Relaxed structures from a DFT study of an adlayer of atomic Br on Al-terminated D023-ZrAl3(110)

They can include metastable forms and reference structures, such as a clean host or a free molecule. Learned potentials proposed many of the starting structures, and made any amorphous part.

A slab (Al66BrZr18), relaxed in rev-vdW-DF2 with the first 48 atoms held:
85
Lattice="12.1265 0 0 -0.2084 12.1247 0 0 0 25" pbc="T T F"
Al 6.063 0 6
Al 0.993 1.01 6
Al 8.05 2.021 6
Al 2.979 3.031 6
Al 10.036 4.042 6
Al 4.966 5.052 6
Al -0.104 6.062 6
Al 6.952 7.073 6
Al 1.882 8.083 6
Al 8.938 9.094 6
Al 3.869 10.104 6
Al 10.925 11.114 6
Al 3.529 0.505 7.417
Zr 10.662 1.439 7.417
Zr 5.437 2.602 7.417
Al 0.444 3.537 7.417
Al 7.502 4.546 7.417
Zr 2.508 5.481 7.417
Zr 9.41 6.644 7.417
Al 4.416 7.579 7.417
Al 11.474 8.588 7.417
Zr 6.481 9.523 7.417
Zr 1.256 10.685 7.417
Al 8.389 11.62 7.417
Al 6.063 0 8.834
Al 0.993 1.01 8.834
Al 8.05 2.021 8.834
Al 2.979 3.031 8.834
Al 10.036 4.042 8.834
Al 4.966 5.052 8.834
Al -0.104 6.062 8.834
Al 6.952 7.073 8.834
Al 1.882 8.083 8.834
Al 8.938 9.094 8.834
Al 3.869 10.104 8.834
Al 10.925 11.114 8.834
Zr 3.451 0.581 10.25
Al 10.584 1.516 10.25
Al 5.515 2.525 10.25
Zr 0.522 3.46 10.25
Zr 7.423 4.623 10.25
Al 2.43 5.558 10.25
Al 9.488 6.567 10.25
Zr 4.495 7.502 10.25
Zr 11.396 8.665 10.25
Al 6.403 9.599 10.25
Al 1.334 10.608 10.25
Zr 8.467 11.543 10.25
Al 6.063 0 11.583
Al 8.049 2.024 11.588
Al 10.034 4.042 11.588
Al -0.104 6.063 11.583
Al 1.885 8.082 11.588
Al 3.869 10.102 11.588
Al 1.004 1.022 11.72
Al 2.967 3.018 11.727
Al 4.976 5.062 11.701
Al 6.942 7.062 11.701
Al 8.951 9.106 11.726
Al 10.914 11.103 11.721
Zr 5.446 2.592 13.045
Zr 2.498 5.49 13.045
Zr 9.42 6.635 13.045
Zr 6.472 9.533 13.045
Zr 10.651 1.451 13.051
Zr 1.268 10.674 13.051
Al 3.471 0.558 13.416
Al 0.499 3.48 13.416
Al 7.416 4.631 13.354
Al 4.503 7.494 13.355
Al 11.42 8.645 13.416
Al 8.448 11.566 13.416
Al 6.063 0 14.231
Al 8.045 2.031 14.242
Al 10.024 4.046 14.242
Al -0.104 6.062 14.231
Al 1.893 8.079 14.242
Al 3.873 10.092 14.242
Al 1.003 1.02 14.534
Al 2.958 3.009 14.546
Al 8.96 9.115 14.546
Al 10.916 11.104 14.535
Al 4.893 4.977 14.579
Al 7.025 7.147 14.58
Br 5.959 6.062 16.623

A slab (Al66BrZr18), relaxed in rev-vdW-DF2 with the first 48 atoms held:
85
Lattice="12.1265 0 0 -0.2084 12.1247 0 0 0 25" pbc="T T F"
Al 6.063 0 6
Al 0.993 1.01 6
Al 8.05 2.021 6
Al 2.979 3.031 6
Al 10.036 4.042 6
Al 4.966 5.052 6
Al -0.104 6.062 6
Al 6.952 7.073 6
Al 1.882 8.083 6
Al 8.938 9.094 6
Al 3.869 10.104 6
Al 10.925 11.114 6
Al 3.529 0.505 7.417
Zr 10.662 1.439 7.417
Zr 5.437 2.602 7.417
Al 0.444 3.537 7.417
Al 7.502 4.546 7.417
Zr 2.508 5.481 7.417
Zr 9.41 6.644 7.417
Al 4.416 7.579 7.417
Al 11.474 8.588 7.417
Zr 6.481 9.523 7.417
Zr 1.256 10.685 7.417
Al 8.389 11.62 7.417
Al 6.063 0 8.834
Al 0.993 1.01 8.834
Al 8.05 2.021 8.834
Al 2.979 3.031 8.834
Al 10.036 4.042 8.834
Al 4.966 5.052 8.834
Al -0.104 6.062 8.834
Al 6.952 7.073 8.834
Al 1.882 8.083 8.834
Al 8.938 9.094 8.834
Al 3.869 10.104 8.834
Al 10.925 11.114 8.834
Zr 3.451 0.581 10.25
Al 10.584 1.516 10.25
Al 5.515 2.525 10.25
Zr 0.522 3.46 10.25
Zr 7.423 4.623 10.25
Al 2.43 5.558 10.25
Al 9.488 6.567 10.25
Zr 4.495 7.502 10.25
Zr 11.396 8.665 10.25
Al 6.403 9.599 10.25
Al 1.334 10.608 10.25
Zr 8.467 11.543 10.25
Al 8.048 2.02 11.591
Al 10.036 4.04 11.585
Al -0.103 6.062 11.585
Al 1.883 8.085 11.591
Al 3.872 10.121 11.597
Al 5.838 12.121 11.597
Al 1.007 1.022 11.717
Al 2.968 3.017 11.717
Al 4.977 5.066 11.713
Al 6.941 7.063 11.717
Al 8.948 9.105 11.717
Al 10.911 11.103 11.713
Zr 5.448 2.605 13.041
Zr 9.422 6.631 13.045
Zr 6.478 9.526 13.025
Zr 1.254 10.674 13.041
Zr 10.661 1.444 13.051
Zr 2.504 5.482 13.051
Al 3.501 0.532 13.328
Al 0.517 3.465 13.427
Al 7.443 4.614 13.419
Al 4.48 7.524 13.437
Al 11.405 8.645 13.419
Al 8.445 11.558 13.437
Al 8.059 2.038 14.241
Al 10.039 4.039 14.236
Al -0.101 6.059 14.236
Al 1.866 8.073 14.241
Al 6.092 0.052 14.318
Al 3.817 10.074 14.318
Al 1.038 1.004 14.539
Al 2.987 2.987 14.539
Al 4.98 5.058 14.533
Al 6.948 7.076 14.534
Al 8.935 9.098 14.534
Al 10.919 11.1 14.533
Br 4.922 11.055 16.437

A slab (Al66BrZr18), relaxed in rev-vdW-DF2 with the first 48 atoms held:
85
Lattice="12.1265 0 0 -0.2084 12.1247 0 0 0 25" pbc="T T F"
Al 6.063 0 6
Al 0.993 1.01 6
Al 8.05 2.021 6
Al 2.979 3.031 6
Al 10.036 4.042 6
Al 4.966 5.052 6
Al -0.104 6.062 6
Al 6.952 7.073 6
Al 1.882 8.083 6
Al 8.938 9.094 6
Al 3.869 10.104 6
Al 10.925 11.114 6
Al 3.529 0.505 7.417
Zr 10.662 1.439 7.417
Zr 5.437 2.602 7.417
Al 0.444 3.537 7.417
Al 7.502 4.546 7.417
Zr 2.508 5.481 7.417
Zr 9.41 6.644 7.417
Al 4.416 7.579 7.417
Al 11.474 8.588 7.417
Zr 6.481 9.523 7.417
Zr 1.256 10.685 7.417
Al 8.389 11.62 7.417
Al 6.063 0 8.834
Al 0.993 1.01 8.834
Al 8.05 2.021 8.834
Al 2.979 3.031 8.834
Al 10.036 4.042 8.834
Al 4.966 5.052 8.834
Al -0.104 6.062 8.834
Al 6.952 7.073 8.834
Al 1.882 8.083 8.834
Al 8.938 9.094 8.834
Al 3.869 10.104 8.834
Al 10.925 11.114 8.834
Zr 3.451 0.581 10.25
Al 10.584 1.516 10.25
Al 5.515 2.525 10.25
Zr 0.522 3.46 10.25
Zr 7.423 4.623 10.25
Al 2.43 5.558 10.25
Al 9.488 6.567 10.25
Zr 4.495 7.502 10.25
Zr 11.396 8.665 10.25
Al 6.403 9.599 10.25
Al 1.334 10.608 10.25
Zr 8.467 11.543 10.25
Al 6.062 0.003 11.589
Al 8.048 2.029 11.589
Al 10.036 4.053 11.575
Al 12.011 6.062 11.575
Al 1.874 8.085 11.589
Al 3.866 10.105 11.589
Al 1.007 1.025 11.719
Al 2.966 3.017 11.719
Al 4.976 5.064 11.721
Al 6.956 7.054 11.725
Al 8.957 9.09 11.725
Al 10.914 11.104 11.721
Zr 10.652 1.46 13.043
Zr 5.437 2.587 13.049
Zr 2.487 5.491 13.043
Zr 1.271 10.685 13.049
Zr 9.412 6.641 13.124
Zr 6.484 9.519 13.065
Al 4.398 7.557 13.339
Al 8.411 11.639 13.34
Al 3.463 0.569 13.407
Al 0.511 3.471 13.434
Al 7.41 4.615 13.395
Al 11.404 8.678 13.394
Al 6.048 0 14.249
Al 10.034 4.023 14.218
Al -0.086 6.064 14.218
Al 3.869 10.12 14.249
Al 8.041 2.041 14.252
Al 1.862 8.092 14.252
Al 1 1.014 14.541
Al 2.976 3.024 14.541
Al 4.953 5.066 14.536
Al 10.911 11.127 14.536
Al 6.787 7.112 14.572
Al 8.896 9.258 14.573
Br 8.914 7.134 16.122

A slab (Al66BrZr18), relaxed in rev-vdW-DF2 with the first 48 atoms held:
85
Lattice="12.1265 0 0 -0.2084 12.1247 0 0 0 25" pbc="T T F"
Al 6.063 0 6
Al 0.993 1.01 6
Al 8.05 2.021 6
Al 2.979 3.031 6
Al 10.036 4.042 6
Al 4.966 5.052 6
Al -0.104 6.062 6
Al 6.952 7.073 6
Al 1.882 8.083 6
Al 8.938 9.094 6
Al 3.869 10.104 6
Al 10.925 11.114 6
Al 3.529 0.505 7.417
Zr 10.662 1.439 7.417
Zr 5.437 2.602 7.417
Al 0.444 3.537 7.417
Al 7.502 4.546 7.417
Zr 2.508 5.481 7.417
Zr 9.41 6.644 7.417
Al 4.416 7.579 7.417
Al 11.474 8.588 7.417
Zr 6.481 9.523 7.417
Zr 1.256 10.685 7.417
Al 8.389 11.62 7.417
Al 6.063 0 8.834
Al 0.993 1.01 8.834
Al 8.05 2.021 8.834
Al 2.979 3.031 8.834
Al 10.036 4.042 8.834
Al 4.966 5.052 8.834
Al -0.104 6.062 8.834
Al 6.952 7.073 8.834
Al 1.882 8.083 8.834
Al 8.938 9.094 8.834
Al 3.869 10.104 8.834
Al 10.925 11.114 8.834
Zr 3.451 0.581 10.25
Al 10.584 1.516 10.25
Al 5.515 2.525 10.25
Zr 0.522 3.46 10.25
Zr 7.423 4.623 10.25
Al 2.43 5.558 10.25
Al 9.488 6.567 10.25
Zr 4.495 7.502 10.25
Zr 11.396 8.665 10.25
Al 6.403 9.599 10.25
Al 1.334 10.608 10.25
Zr 8.467 11.543 10.25
Al 6.063 0.001 11.585
Al 8.051 2.023 11.591
Al 10.053 4.045 11.598
Al 12.02 6.045 11.597
Al 1.88 8.082 11.591
Al 3.867 10.104 11.585
Al 1.005 1.025 11.718
Al 2.965 3.019 11.718
Al 4.979 5.064 11.713
Al 6.943 7.061 11.717
Al 8.95 9.103 11.717
Al 10.913 11.101 11.713
Zr 10.652 1.438 13.042
Zr 2.509 5.492 13.042
Zr 9.413 6.64 13.023
Zr 6.468 9.535 13.045
Zr 5.438 2.598 13.051
Zr 1.259 10.684 13.051
Al 0.475 3.507 13.329
Al 3.456 0.576 13.425
Al 7.446 4.609 13.437
Al 4.486 7.52 13.418
Al 11.41 8.642 13.437
Al 8.449 11.552 13.418
Al 6.061 0.003 14.235
Al 8.042 2.005 14.24
Al 1.898 8.091 14.24
Al 3.865 10.106 14.235
Al 10.009 3.995 14.32
Al -0.058 6.09 14.319
Al 0.986 1.051 14.541
Al 2.938 3.037 14.541
Al 4.971 5.065 14.534
Al 6.956 7.069 14.534
Al 8.943 9.089 14.534
Al 10.912 11.109 14.534
Br 10.981 5.096 16.444

A slab (Al66Br4Zr18), relaxed in rev-vdW-DF2 with the first 48 atoms held:
88
Lattice="12.1265 0 0 -0.2084 12.1247 0 0 0 25" pbc="T T F"
Al 6.063 0 6
Al 0.993 1.01 6
Al 8.05 2.021 6
Al 2.979 3.031 6
Al 10.036 4.042 6
Al 4.966 5.052 6
Al -0.104 6.062 6
Al 6.952 7.073 6
Al 1.882 8.083 6
Al 8.938 9.094 6
Al 3.869 10.104 6
Al 10.925 11.114 6
Al 3.529 0.505 7.417
Zr 10.662 1.439 7.417
Zr 5.437 2.602 7.417
Al 0.444 3.537 7.417
Al 7.502 4.546 7.417
Zr 2.508 5.481 7.417
Zr 9.41 6.644 7.417
Al 4.416 7.579 7.417
Al 11.474 8.588 7.417
Zr 6.481 9.523 7.417
Zr 1.256 10.685 7.417
Al 8.389 11.62 7.417
Al 6.063 0 8.834
Al 0.993 1.01 8.834
Al 8.05 2.021 8.834
Al 2.979 3.031 8.834
Al 10.036 4.042 8.834
Al 4.966 5.052 8.834
Al -0.104 6.062 8.834
Al 6.952 7.073 8.834
Al 1.882 8.083 8.834
Al 8.938 9.094 8.834
Al 3.869 10.104 8.834
Al 10.925 11.114 8.834
Zr 3.451 0.581 10.25
Al 10.584 1.516 10.25
Al 5.515 2.525 10.25
Zr 0.522 3.46 10.25
Zr 7.423 4.623 10.25
Al 2.43 5.558 10.25
Al 9.488 6.567 10.25
Zr 4.495 7.502 10.25
Zr 11.396 8.665 10.25
Al 6.403 9.599 10.25
Al 1.334 10.608 10.25
Zr 8.467 11.543 10.25
Al 6.079 0.006 11.596
Al 8.064 2.048 11.591
Al 10.009 4.027 11.591
Al 12.016 6.046 11.596
Al 1.883 8.082 11.585
Al 3.87 10.103 11.585
Al 0.992 1.023 11.706
Al 2.961 3.023 11.698
Al 4.982 5.062 11.702
Al 6.942 7.056 11.702
Al 8.946 9.112 11.698
Al 10.912 11.116 11.706
Zr 5.425 2.588 13.039
Zr 2.514 5.496 13.046
Zr 9.424 6.656 13.039
Zr 6.466 9.517 13.046
Zr 1.27 10.671 13.04
Zr 10.645 1.456 13.091
Al 3.437 0.58 13.35
Al 0.545 3.465 13.35
Al 7.462 4.585 13.308
Al 11.397 8.678 13.35
Al 8.463 11.52 13.35
Al 4.508 7.488 13.37
Al 7.887 1.891 14.233
Al 10.162 4.206 14.233
Al -0.058 6.127 14.246
Al 1.895 8.093 14.233
Al 3.859 10.091 14.233
Al 5.791 12.077 14.246
Al 0.972 0.954 14.564
Al 3.017 3.072 14.574
Al 4.942 4.987 14.57
Al 7.017 7.098 14.57
Al 8.898 9.055 14.573
Al 10.981 11.137 14.564
Br 9.596 2.488 16.033
Br 1.941 2.036 16.645
Br 6.011 6.012 16.633
Br 9.916 10.149 16.645

A slab (Al66Br4Zr18), relaxed in rev-vdW-DF2 with the first 48 atoms held:
88
Lattice="12.1265 0 0 -0.2084 12.1247 0 0 0 25" pbc="T T F"
Al 6.063 0 6
Al 0.993 1.01 6
Al 8.05 2.021 6
Al 2.979 3.031 6
Al 10.036 4.042 6
Al 4.966 5.052 6
Al -0.104 6.062 6
Al 6.952 7.073 6
Al 1.882 8.083 6
Al 8.938 9.094 6
Al 3.869 10.104 6
Al 10.925 11.114 6
Al 3.529 0.505 7.417
Zr 10.662 1.439 7.417
Zr 5.437 2.602 7.417
Al 0.444 3.537 7.417
Al 7.502 4.546 7.417
Zr 2.508 5.481 7.417
Zr 9.41 6.644 7.417
Al 4.416 7.579 7.417
Al 11.474 8.588 7.417
Zr 6.481 9.523 7.417
Zr 1.256 10.685 7.417
Al 8.389 11.62 7.417
Al 6.063 0 8.834
Al 0.993 1.01 8.834
Al 8.05 2.021 8.834
Al 2.979 3.031 8.834
Al 10.036 4.042 8.834
Al 4.966 5.052 8.834
Al -0.104 6.062 8.834
Al 6.952 7.073 8.834
Al 1.882 8.083 8.834
Al 8.938 9.094 8.834
Al 3.869 10.104 8.834
Al 10.925 11.114 8.834
Zr 3.451 0.581 10.25
Al 10.584 1.516 10.25
Al 5.515 2.525 10.25
Zr 0.522 3.46 10.25
Zr 7.423 4.623 10.25
Al 2.43 5.558 10.25
Al 9.488 6.567 10.25
Zr 4.495 7.502 10.25
Zr 11.396 8.665 10.25
Al 6.403 9.599 10.25
Al 1.334 10.608 10.25
Zr 8.467 11.543 10.25
Al 6.082 0.006 11.6
Al 8.044 2.002 11.6
Al 10.036 4.037 11.592
Al 12.021 6.061 11.586
Al 1.883 8.084 11.586
Al 3.872 10.104 11.592
Al 1.005 1.02 11.702
Al 2.973 3.024 11.703
Al 4.973 5.059 11.703
Al 6.943 7.061 11.702
Al 8.948 9.107 11.705
Al 10.912 11.104 11.705
Zr 10.659 1.453 13.037
Zr 5.44 2.6 13.009
Zr 2.495 5.494 13.044
Zr 6.468 9.525 13.037
Zr 9.417 6.64 13.05
Zr 1.26 10.678 13.05
Al 8.437 11.573 13.298
Al 3.456 0.585 13.37
Al 0.526 3.464 13.359
Al 7.421 4.617 13.37
Al 4.49 7.498 13.36
Al 11.385 8.675 13.37
Al 10.054 4.05 14.244
Al 12.021 6.066 14.236
Al 1.878 8.085 14.236
Al 3.86 10.087 14.244
Al 8.096 2.06 14.316
Al 5.816 12.078 14.316
Al 0.952 0.974 14.578
Al 3.033 3.074 14.574
Al 4.923 4.997 14.574
Al 6.988 7.115 14.578
Al 8.869 9.068 14.572
Al 10.949 11.184 14.572
Br 7.01 1.055 16.421
Br 1.993 2.021 16.643
Br 5.958 6.057 16.643
Br 9.895 10.14 16.625

A slab (Al66Br4Zr18), relaxed in rev-vdW-DF2 with the first 48 atoms held:
88
Lattice="12.1265 0 0 -0.2084 12.1247 0 0 0 25" pbc="T T F"
Al 6.063 0 6
Al 0.993 1.01 6
Al 8.05 2.021 6
Al 2.979 3.031 6
Al 10.036 4.042 6
Al 4.966 5.052 6
Al -0.104 6.062 6
Al 6.952 7.073 6
Al 1.882 8.083 6
Al 8.938 9.094 6
Al 3.869 10.104 6
Al 10.925 11.114 6
Al 3.529 0.505 7.417
Zr 10.662 1.439 7.417
Zr 5.437 2.602 7.417
Al 0.444 3.537 7.417
Al 7.502 4.546 7.417
Zr 2.508 5.481 7.417
Zr 9.41 6.644 7.417
Al 4.416 7.579 7.417
Al 11.474 8.588 7.417
Zr 6.481 9.523 7.417
Zr 1.256 10.685 7.417
Al 8.389 11.62 7.417
Al 6.063 0 8.834
Al 0.993 1.01 8.834
Al 8.05 2.021 8.834
Al 2.979 3.031 8.834
Al 10.036 4.042 8.834
Al 4.966 5.052 8.834
Al -0.104 6.062 8.834
Al 6.952 7.073 8.834
Al 1.882 8.083 8.834
Al 8.938 9.094 8.834
Al 3.869 10.104 8.834
Al 10.925 11.114 8.834
Zr 3.451 0.581 10.25
Al 10.584 1.516 10.25
Al 5.515 2.525 10.25
Zr 0.522 3.46 10.25
Zr 7.423 4.623 10.25
Al 2.43 5.558 10.25
Al 9.488 6.567 10.25
Zr 4.495 7.502 10.25
Zr 11.396 8.665 10.25
Al 6.403 9.599 10.25
Al 1.334 10.608 10.25
Zr 8.467 11.543 10.25
Al 6.066 0.002 11.586
Al 8.05 2.021 11.585
Al 10.034 4.039 11.586
Al 12.021 6.061 11.565
Al 3.87 10.106 11.565
Al 1.002 1.019 11.704
Al 2.971 3.022 11.704
Al 4.974 5.065 11.71
Al 6.937 7.061 11.711
Al 1.882 8.083 11.652
Al 8.954 9.105 11.711
Al 10.917 11.102 11.71
Zr 10.652 1.444 13.046
Zr 5.447 2.597 13.046
Zr 2.489 5.483 13.027
Zr 9.418 6.631 13.042
Zr 6.473 9.535 13.042
Zr 1.275 10.683 13.028
Al 3.451 0.593 13.359
Al 0.522 3.449 13.359
Al 7.417 4.627 13.364
Al 4.454 7.523 13.358
Al 11.437 8.643 13.357
Al 8.474 11.539 13.364
Al 6.068 0.002 14.236
Al 8.05 2.021 14.237
Al 10.031 4.039 14.236
Al 12.02 6.038 14.211
Al 3.871 10.128 14.211
Al 1.882 8.084 14.479
Al 0.956 0.957 14.582
Al 3.017 3.085 14.582
Al 4.897 5.027 14.579
Al 6.989 7.124 14.577
Al 8.902 9.041 14.577
Al 10.994 11.139 14.579
Br 1.987 2.021 16.638
Br 5.947 6.081 16.626
Br 9.944 10.084 16.625
Br 1.863 8.068 16.835

A slab (Al66Br4Zr18), relaxed in rev-vdW-DF2 with the first 48 atoms held:
88
Lattice="12.1265 0 0 -0.2084 12.1247 0 0 0 25" pbc="T T F"
Al 6.063 0 6
Al 0.993 1.01 6
Al 8.05 2.021 6
Al 2.979 3.031 6
Al 10.036 4.042 6
Al 4.966 5.052 6
Al -0.104 6.062 6
Al 6.952 7.073 6
Al 1.882 8.083 6
Al 8.938 9.094 6
Al 3.869 10.104 6
Al 10.925 11.114 6
Al 3.529 0.505 7.417
Zr 10.662 1.439 7.417
Zr 5.437 2.602 7.417
Al 0.444 3.537 7.417
Al 7.502 4.546 7.417
Zr 2.508 5.481 7.417
Zr 9.41 6.644 7.417
Al 4.416 7.579 7.417
Al 11.474 8.588 7.417
Zr 6.481 9.523 7.417
Zr 1.256 10.685 7.417
Al 8.389 11.62 7.417
Al 6.063 0 8.834
Al 0.993 1.01 8.834
Al 8.05 2.021 8.834
Al 2.979 3.031 8.834
Al 10.036 4.042 8.834
Al 4.966 5.052 8.834
Al -0.104 6.062 8.834
Al 6.952 7.073 8.834
Al 1.882 8.083 8.834
Al 8.938 9.094 8.834
Al 3.869 10.104 8.834
Al 10.925 11.114 8.834
Zr 3.451 0.581 10.25
Al 10.584 1.516 10.25
Al 5.515 2.525 10.25
Zr 0.522 3.46 10.25
Zr 7.423 4.623 10.25
Al 2.43 5.558 10.25
Al 9.488 6.567 10.25
Zr 4.495 7.502 10.25
Zr 11.396 8.665 10.25
Al 6.403 9.599 10.25
Al 1.334 10.608 10.25
Zr 8.467 11.543 10.25
Al 8.053 2.037 11.6
Al 10.013 4.039 11.597
Al 12.02 6.066 11.597
Al 1.899 8.087 11.6
Al 3.866 10.081 11.597
Al 5.858 12.123 11.597
Al 0.998 1.016 11.717
Al 2.968 3.02 11.711
Al 4.977 5.063 11.7
Al 6.939 7.059 11.702
Al 8.949 9.104 11.695
Al 10.919 11.109 11.697
Zr 10.652 1.448 13.012
Zr 5.436 2.59 13.041
Zr 2.496 5.48 13.041
Zr 9.413 6.646 13.036
Zr 6.483 9.525 13.036
Zr 1.265 10.675 13.012
Al 7.438 4.602 13.302
Al 4.474 7.516 13.302
Al 3.468 0.545 13.427
Al 0.485 3.476 13.427
Al 11.402 8.677 13.367
Al 8.48 11.549 13.367
Al 12.015 6.074 14.244
Al 5.867 12.117 14.244
Al 8.004 1.985 14.322
Al 10.053 4.098 14.313
Al 1.847 8.036 14.322
Al 3.925 10.122 14.313
Al 0.995 1.012 14.524
Al 2.954 3.005 14.523
Al 4.89 4.975 14.566
Al 7.005 7.126 14.567
Al 8.904 9.058 14.579
Al 10.998 11.189 14.574
Br 9.075 3.011 16.424
Br 2.854 9.126 16.424
Br 5.943 6.047 16.59
Br 9.954 10.127 16.635

A slab (Al66Br6Zr18), relaxed in rev-vdW-DF2 with the first 48 atoms held:
90
Lattice="12.1265 0 0 -0.2084 12.1247 0 0 0 25" pbc="T T F"
Al 6.063 0 6
Al 0.993 1.01 6
Al 8.05 2.021 6
Al 2.979 3.031 6
Al 10.036 4.042 6
Al 4.966 5.052 6
Al -0.104 6.062 6
Al 6.952 7.073 6
Al 1.882 8.083 6
Al 8.938 9.094 6
Al 3.869 10.104 6
Al 10.925 11.114 6
Al 3.529 0.505 7.417
Zr 10.662 1.439 7.417
Zr 5.437 2.602 7.417
Al 0.444 3.537 7.417
Al 7.502 4.546 7.417
Zr 2.508 5.481 7.417
Zr 9.41 6.644 7.417
Al 4.416 7.579 7.417
Al 11.474 8.588 7.417
Zr 6.481 9.523 7.417
Zr 1.256 10.685 7.417
Al 8.389 11.62 7.417
Al 6.063 0 8.834
Al 0.993 1.01 8.834
Al 8.05 2.021 8.834
Al 2.979 3.031 8.834
Al 10.036 4.042 8.834
Al 4.966 5.052 8.834
Al -0.104 6.062 8.834
Al 6.952 7.073 8.834
Al 1.882 8.083 8.834
Al 8.938 9.094 8.834
Al 3.869 10.104 8.834
Al 10.925 11.114 8.834
Zr 3.451 0.581 10.25
Al 10.584 1.516 10.25
Al 5.515 2.525 10.25
Zr 0.522 3.46 10.25
Zr 7.423 4.623 10.25
Al 2.43 5.558 10.25
Al 9.488 6.567 10.25
Zr 4.495 7.502 10.25
Zr 11.396 8.665 10.25
Al 6.403 9.599 10.25
Al 1.334 10.608 10.25
Zr 8.467 11.543 10.25
Al 6.06 0.001 11.6
Al 8.059 2.049 11.59
Al 10.008 4.032 11.59
Al -0.105 6.066 11.6
Al 1.867 8.082 11.598
Al 3.869 10.119 11.598
Al 0.994 1.022 11.703
Al 2.966 3.023 11.696
Al 4.978 5.06 11.694
Al 6.944 7.061 11.694
Al 8.946 9.108 11.696
Al 10.913 11.114 11.703
Zr 5.431 2.594 13.028
Zr 2.521 5.484 13.011
Zr 9.418 6.65 13.028
Zr 6.478 9.51 13.011
Zr 1.267 10.675 13.023
Zr 10.655 1.446 13.1
Al 3.478 0.551 13.3
Al 7.46 4.587 13.312
Al 11.427 8.638 13.3
Al 0.553 3.465 13.369
Al 4.497 7.499 13.391
Al 8.463 11.512 13.369
Al 7.91 1.925 14.232
Al 10.129 4.183 14.232
Al -0.091 6.088 14.322
Al 1.904 8.119 14.322
Al 3.833 10.081 14.321
Al 5.829 12.111 14.322
Al 1.003 0.928 14.559
Al 3.04 3.07 14.566
Al 4.933 4.994 14.567
Al 7.01 7.106 14.567
Al 8.901 9.032 14.566
Al 11.007 11.106 14.559
Br 9.64 2.445 16.036
Br 0.928 7.057 16.465
Br 4.878 11.076 16.465
Br 1.98 2.006 16.624
Br 6.001 6.021 16.628
Br 9.947 10.111 16.625

A slab (Al66Br6Zr18), relaxed in rev-vdW-DF2 with the first 48 atoms held:
90
Lattice="12.1265 0 0 -0.2084 12.1247 0 0 0 25" pbc="T T F"
Al 6.063 0 6
Al 0.993 1.01 6
Al 8.05 2.021 6
Al 2.979 3.031 6
Al 10.036 4.042 6
Al 4.966 5.052 6
Al -0.104 6.062 6
Al 6.952 7.073 6
Al 1.882 8.083 6
Al 8.938 9.094 6
Al 3.869 10.104 6
Al 10.925 11.114 6
Al 3.529 0.505 7.417
Zr 10.662 1.439 7.417
Zr 5.437 2.602 7.417
Al 0.444 3.537 7.417
Al 7.502 4.546 7.417
Zr 2.508 5.481 7.417
Zr 9.41 6.644 7.417
Al 4.416 7.579 7.417
Al 11.474 8.588 7.417
Zr 6.481 9.523 7.417
Zr 1.256 10.685 7.417
Al 8.389 11.62 7.417
Al 6.063 0 8.834
Al 0.993 1.01 8.834
Al 8.05 2.021 8.834
Al 2.979 3.031 8.834
Al 10.036 4.042 8.834
Al 4.966 5.052 8.834
Al -0.104 6.062 8.834
Al 6.952 7.073 8.834
Al 1.882 8.083 8.834
Al 8.938 9.094 8.834
Al 3.869 10.104 8.834
Al 10.925 11.114 8.834
Zr 3.451 0.581 10.25
Al 10.584 1.516 10.25
Al 5.515 2.525 10.25
Zr 0.522 3.46 10.25
Zr 7.423 4.623 10.25
Al 2.43 5.558 10.25
Al 9.488 6.567 10.25
Zr 4.495 7.502 10.25
Zr 11.396 8.665 10.25
Al 6.403 9.599 10.25
Al 1.334 10.608 10.25
Zr 8.467 11.543 10.25
Al 8.051 2.037 11.602
Al 10.019 4.039 11.602
Al -0.103 6.079 11.602
Al 1.865 8.081 11.602
Al 3.87 10.12 11.602
Al 5.838 12.122 11.602
Al 1.002 1.018 11.698
Al 2.972 3.022 11.698
Al 4.974 5.059 11.698
Al 6.945 7.064 11.698
Al 8.947 9.101 11.698
Al 10.917 11.106 11.698
Zr 10.668 1.434 13.016
Zr 5.445 2.594 13.026
Zr 2.514 5.475 13.016
Zr 9.418 6.636 13.026
Zr 6.487 9.517 13.016
Zr 1.264 10.677 13.027
Al 3.483 0.55 13.303
Al 7.455 4.592 13.303
Al 11.428 8.633 13.303
Al 0.524 3.458 13.389
Al 4.498 7.499 13.389
Al 8.47 11.541 13.388
Al 6.081 0.035 14.322
Al 8.015 2.003 14.322
Al 10.053 4.077 14.322
Al 11.988 6.045 14.322
Al 1.899 8.118 14.322
Al 3.834 10.085 14.322
Al 0.961 0.944 14.57
Al 3.045 3.064 14.57
Al 4.934 4.986 14.57
Al 7.018 7.106 14.57
Al 8.908 9.028 14.57
Al 10.99 11.146 14.57
Br 9.087 2.989 16.438
Br 0.934 7.031 16.439
Br 4.907 11.071 16.438
Br 2.013 1.994 16.621
Br 5.988 6.035 16.621
Br 9.96 10.076 16.622
